* CHf2N4 in P-3m1: GGA-PBEsol compression modulus 181 GPa
* AgCl6IrRb2 in I4/m: PET-MAD-S 1.6 (machine-learned potential) wavenumber of the lowest-lying optical phonon at the Brillouin zone centre (negative if imaginary) 41.35 1/cm
* ordered Ir2Ge0.5Si0.5 in P4/mmm, using the Ni4GeSi cell parameters: MACE-MPA-0 (machine-learned potential) (remark: doubtful: it relaxed to a cell whose proportions differ from the given one's by over 8%) wavenumber of the lowest-lying optical phonon at the Brillouin zone centre (negative if imaginary) 130.4 1/cm
* C4S6 in P21/c: rVV10 wavenumber of the lowest-lying optical phonon at the Brillouin zone centre (negative if imaginary) 53.36 1/cm
* Al2GaN3 in P63mc, ε_biax = +1% in the (0001) plane, all other strains zero: r²SCAN E_strain 3.270 meV per atom, mean in-plane stress σ∥ (positive = tensile) 5.076 GPa
* ordered HgS0.2Se0.8 in I-4: Stillinger-Weber (force field) single-crystal elastic constant C44 23.93 GPa, ν_VRH 0.338, longitudinal wave velocity of the polycrystalline aggregate 3.150 km s⁻¹, speed of sound (shear waves, polycrystal) 1.557 km s⁻¹, Debye temperature derived from elastic moduli 172.3 K
* Ag2O3 in Fdd2, +1.5% uniaxial strain along [001]: vdW-DF2 E_strain 0.302 meV per atom, stress along the uniaxial loading direction (positive for tension) 0.429 GPa
* SSeTeZn3 in Cm: HSE electron effective mass 0.15 m0
* Nb3Mo3Al2 in R32: GGA-PBEsol calculated E_gap 0.00 eV
* austenitic GaMnNi2: r²SCAN volume per atom 12.0 Å3/atom
* AsGa3Sb2 in P-1: r²SCAN highest zone-center phonon frequency of the computed cell 254.9 1/cm, enthalpy of mixing ΔH_mix from the R-3m end members GaSb and GaAs 9.166 meV per atom
* MgPb2Se4Sn in P2/m, uniaxial strain ∥ [010]: +2.25%: SG4 wavenumber of the lowest-lying optical phonon at the Brillouin zone centre (negative if imaginary) 36.45 1/cm
* F3RbTa in Pm-3m, under biaxial strain of -2.25% in the (001) plane: GGA-PBEsol (remark: without LO-TO splitting) highest optical phonon frequency at Γ 499 1/cm
* AlPtTi in P63/mmc: PET-OMat-S (machine-learned potential) E_f -0.92 eV atom⁻¹
* CoO2Pt delafossite, under biaxial strain of -1.2% in the (0001) plane: GGA-PBEsol mean carrier speed at the Fermi energy 5.752 10⁵ m/s, E_strain 4.408 meV per atom, mean in-plane stress σ∥ (positive = tensile) -5.837 GPa
* Cd6SSe3Te2 in C2: HSE calculated E_gap 1.34 eV